We ran r2SCAN on the (110) face of gold gallium antimonide (Au8Ga2Sb) (space group C2/m) (film 11.2 angstroms in thickness) (remark: doubtful) and found that its density of states within about 0.2 eV of the Fermi level is 0.286 states/eV per atom. We ran r2SCAN+rVV10 on the (001) face of orthorhombic yttrium nickelate perovskite (film 10.3 angstroms in thickness) and found that its density of states within about 0.2 eV of the Fermi level is 0.119 states/eV per atom, its spin polarisation near the Fermi level is 98.88 % and its largest spin moment on one atom is 0.996 μB. We ran PBEsol+SOC on bcc iron and found that its density of states within about 0.2 eV of the Fermi level is 0.949 states/eV per atom, its largest spin moment on one atom is 2.069 μB and its largest orbital moment on one atom, in size is 0.044 μB. As measured, it has an ordered moment of 2.2 μB (for Fe, polarized neutron diffraction). We ran r2SCAN+SOC on the (100) face of scandium hafnium silicide (ScHf2Si2) (space group P4/mbm) (film 14.0 angstroms in thickness) and found that its density of states within about 0.2 eV of the Fermi level is 0.963 states/eV per atom. When a (100) film of calcium iron carbide (CaFeC) (approximately 12 Å thick, indexed in the ordered unit cell, with Cd on the outermost Ca sites) is calculated with v2-sregTM, the density of states within about 0.2 eV of the Fermi level is 0.496 states/eV per atom. We ran HSEsol on the (10-10) face of Ca-Pt-In compound Ca3Pt2In3 (space group P-62m) (film 19.1 angstroms in thickness) (remark: doubtful) and found that its density of states within about 0.2 eV of the Fermi level is 0.465 states/eV per atom. When the Ba-Pd-Cu-Ga compound BaPdCuGa2 (space group P4/nmm) is calculated with v2-sregTM, the density of states within about 0.2 eV of the Fermi level is 0.500 states/eV per atom. When the (110) face of Ag-Sn compound AgSn (space group I4/m) (film 22.5 angstroms in thickness) is calculated with mTASK, the density of states within about 0.2 eV of the Fermi level is 0.298 states/eV per atom. We ran r2SCAN+SOC on the Ti-Ta-W-Mo compound Ti2TaW2Mo4 (space group C2/m) and found that its density of states within about 0.2 eV of the Fermi level is 0.736 states/eV per atom. We ran optB88-vdW on the (110) face of hafnium zirconium titanium nitride (HfZr2TiN4) (space group P4mm) (film 4.5 angstroms in thickness) and found that its density of states within about 0.2 eV of the Fermi level is 0.517 states/eV per atom. When La2AsTe (space group P4/mmm) is calculated with AM05, the density of states within about 0.2 eV of the Fermi level is 0.406 states/eV per atom and the mean Fermi velocity is 6.487 10⁵ m/s. When the Fe-Co compound FeCo2 (space group C2/m) is calculated with r2SCAN, the density of states within about 0.2 eV of the Fermi level is 0.647 states/eV per atom, the spin polarisation near the Fermi level is -59.87 % and the largest spin moment on one atom is 2.981 μB. We ran HISS on Sr2Cu3O5 (space group Cmmm) and found that its density of states within about 0.2 eV of the Fermi level is 0.247 states/eV per atom. We ran PBEsol on the (11-20) face of Ba-La-Au compound BaLaAu4 (space group P6/mmm) (film 7.1 angstroms in thickness) (remark: doubtful) and found that its density of states within about 0.2 eV of the Fermi level is 0.520 states/eV per atom. When a (10-10) film of TiCr2 (about 8 Å thick, with Mo for the outermost Cr) is calculated with optPBE-vdW, the density of states within about 0.2 eV of the Fermi level is 1.034 states/eV per atom. When vanadium nitride (V4N3) (space group I4/mmm) is calculated with vdW-DF3-opt1, the density of states within about 0.2 eV of the Fermi level is 0.619 states/eV per atom. When a (001) film of Co2PtNi2 (about 8 Å thick ({110} on the underlying tetragonal axes), with Mn for the outermost Co) is calculated with HISS, the density of states within about 0.2 eV of the Fermi level is 0.129 states/eV per atom, the spin polarisation near the Fermi level is 66.40 % and the largest spin moment on one atom is 4.416 μB. We ran PBEsol on the (100) surface of Hf4TiN5 (space group I4/m) (7.0 Å film) and found that its density of states within about 0.2 eV of the Fermi level is 0.435 states/eV per atom. We ran HSE06 on the (11-20) face of Ni-Cu-Al compound Ni2Cu2Al3 (space group R3m) (film 6.7 angstroms in thickness) and found that its density of states within about 0.2 eV of the Fermi level is 0.402 states/eV per atom. We ran WC on the (001) face of Ti-Mo compound Ti5Mo (space group P-1) (film 13.2 angstroms in thickness) and found that its density of states within about 0.2 eV of the Fermi level is 1.551 states/eV per atom. When the (100) surface of Ta2Ge (space group Pnma) (13.6 Å film) is calculated with r2SCAN, the density of states within about 0.2 eV of the Fermi level is 0.494 states/eV per atom. We ran r2SCAN+D3(BJ) on the (010) face of hafnium selenide (Hf2Se3) (space group P21/m) (film 7.3 angstroms in thickness) and found that its density of states within about 0.2 eV of the Fermi level is 0.336 states/eV per atom. When the Fe-Pt-Ni compound Fe3Pt4Ni2 (space group C2/m) is calculated with HSE06, the density of states within about 0.2 eV of the Fermi level is 0.290 states/eV per atom, the spin polarisation near the Fermi level is -23.39 % and the largest spin moment on one atom is 3.661 μB. We ran r2SCAN on a (11-20) film of gadolinium platinum phosphide (GdPtP) (≈10 Å thick, Gd → La substitution at the outermost Gd sites) and found that its density of states within about 0.2 eV of the Fermi level is 0.275 states/eV per atom, its spin polarisation near the Fermi level is 9.32 % and its largest spin moment on one atom is 7.097 μB.